DFT results

1. V₃MoAl₂C₂ (space group P3m1): DFT-LDA DOS within ~0.2 eV of EF 0.572 states/eV per atom
2. ZnYAlSeTe3 (space group P1): MACE-MPA-0 (machine-learned potential) cell volume per atom 31.5 Å^3/atom
3. Y₄In₂O (space group P2₁/m), (001) in-plane biaxial strain of +2%: MACE-MPA-0 (machine-learned potential) cell volume per atom 27.2 Å^3/atom
4. AuSn5Sb4 (space group I4/mmm): PET-OMat-S (machine-learned potential) (remark: without LO-TO splitting) maximum zone-center phonon frequency (no LO-TO splitting) 125 cm⁻¹
5. Ca₄RuO₆ (space group R3̄c), uniaxially strained by -2.4% along [0001]: r²SCAN cell volume per atom 12.7 Å^3/atom
6. A15 Mo₃Al (space group Pm3̄n), (111) in-plane biaxial strain of +0.75%: MGGAC (remark: doubtful: the average over energy may be far from the value at the Fermi level itself, and can even change the other way) DOS within ~0.2 eV of EF 0.462 states/eV per atom
7. Y₂Ga₄AlInN₈ (space group Amm2): HSE theoretical VBM–CBM gap 2.42 eV
8. K₂ZrTaO₆ (space group Fm3̄m): GGA-PBEsol cell volume per atom 13.6 Å^3/atom
9. NbZrW₂C₄ (space group Imma), Imma site ordering, fraction of unlike pairs = 46%: r2SCAN+rVV10+SOC (remark: doubtful: it includes the strain energy of another functional's geometry) total-energy difference E − E(ordered P2/m) -0.466 meV atom⁻¹
10. Hf₂TiMo₃C₂ (space group P3m1), with the lattice vectors of Hf₂TiCr₃C₂: GGA-PBEsol mean distance to the closest neighbouring atom 2.257 angstrom, average distance from the Mo site to its 3 nearest neighbors 2.059 angstrom
11. Nb6Mn7 (space group R-3m): GGA-PBEsol cell volume per atom 13.7 Å^3/atom
12. Sr₂LaTaO₆ (space group R3̄): SevenNet-l3i5 (machine-learned potential) E_form -3.10 eV atom⁻¹
13. PbPtO₃ (space group Cmcm): r²SCAN directionally averaged hole effective mass (harmonic mean) 0.865 mₑ, modulus of rigidity (Hill average) 50.94 GPa, VRH Young's modulus 134.4 GPa, transverse elastic wave velocity in the polycrystal 2.115 km/s, Debye temperature ΘD from the average sound velocity 298.9 K
14. La₄RhAg₃ (space group Pmm2), (100) in-plane biaxial strain of -1.5%: HSE cell volume per atom 27.7 Å^3/atom
15. Sn3Ge2Si (space group P3m1), +1.5% biaxial strain in the (0001) plane: GGA-PBEsol DOS within ~0.4 eV of EF 0.153 states/eV per atom, total energy per atom referenced to zero strain 3.831 meV atom⁻¹, direction-averaged in-plane stress σip (positive for tension) 1.475 GPa
16. HfZr₂Se₆ (space group P3̄1c), (0001) in-plane biaxial strain of +2%: HSE12s theoretical lowest direct bandgap 1.758 eV